DFT results

At the DFT-r2SCAN level, InTh in Pbcm, #57 shows a Th 6d PDOS at E_F (states/eV/Th atom) of 0.90, a Th 5f PDOS at E_F (states/eV/Th atom) of 0.25, an In 5s PDOS at E_F (states/eV/In atom) of 0.019 and an In 5p PDOS at E_F (states/eV/In atom) of 0.38.
According to DFT-r2SCAN, Ga3La3RhSn2 in P-62m, #189 has a CIE 1976 lightness of 76, a color coordinate a* of 3, a b* of -1 and a CIE 1976 a,b chroma of 3.